DFT results

[transition-state theory on r²SCAN+rVV10] amorphous SiO2 with 4.1 OH/nm², reaction O-[C4H12NSi]* + Mo(NMe2)4 → O-Mo(NMe2)3* + [C4H12NSi]NMe2 (Mo(NMe2)4 = tetrakis(dimethylamido)molybdenum) at a full inhibitor layer of bis(dimethylamino)dimethylsilane (bound by SiMe2(NMe2)2 + H* → SiC4H12N* + C2H7N; 2.1 per nm²), less one molecule per cell,, 10 Pa gas pressure, 1.45 nm² cell (remark: not checked against measurements; an unconfirmed saddle; one patch of a glass that a learned potential made; the reference layer relaxed to a lower form; the slab has a lower form; with estimated vibrations): log10 of the frequency factor for reaction of the adsorbed molecule in s⁻¹ at 250 °C = 11.1, log10 of the first-order rate constant for reaction of the adsorbed species, in s⁻¹, at 250 °C = -8.3
[transition-state theory on optB88-vdW//r²SCAN+rVV10] clean TiN(100) surface, reaction Co(CO)3(NO) → O* + C3CoNO3*, 10 Pa gas pressure, 1.16 nm² cell (remark: r2SCAN+rVV10 missed its lab check on sticking probabilities; its electronic state is in doubt; other bonds change too; the adsorbed molecule has a nearly broken bond): log₁₀ of the net reaction rate per surface site (s⁻¹) at 150 °C, side reactions ignored = 4.3, log₁₀ of the net reaction rate per surface site (s⁻¹) at 250 °C, side reactions ignored = 4.2, log₁₀ of the net reaction rate per surface site (s⁻¹) at 350 °C, side reactions ignored = 4.2, log₁₀ of the net reaction rate per surface site (s⁻¹) at 450 °C, side reactions ignored = 4.2